Calculated properties

Q: What does DFT-PBEsol give for rhombohedral Cl6LiNb (space group #148) (-2.4% uniaxial strain along [0001], other dimensions held)?
A: The effective mass of electrons is 1.39 mₑ.